Computed values

O vacancy with 2 added H atoms near the amorphous Al₂O₃/amorphous InGa₃Zn₂O₈ interface, 4.9 Å from interface 1 on the amorphous InGa₃Zn₂O₈ side by TASK (remark: one site in one model; shallow levels aren't counted; the passivant doesn't stay bonded at the defect; a nearby site is lower; a lower state of another sort isn't counted; includes a wider rearrangement of the stack) => stable charge state q at EF = EV (amorphous InGa₃Zn₂O₈) 4 e, q at EF = E_CBM of amorphous InGa₃Zn₂O₈ 2 e